Crystal	Space group	Theory	Remark	mh* (harmonic average over directions) [mₑ]
RbMgAgTe2 (rubidium magnesium silver telluride)	No. 119	PBEsol	doubtful: two programs disagree under PBEsol	0.872
CsK4CuO2Se	No. 123	r²SCAN	doubtful	3.726
RbKAuAs (rubidium potassium gold arsenide)	No. 40	PBEsol	doubtful	1.629
InGa2AlSb4	Amm2	r²SCAN	-	0.078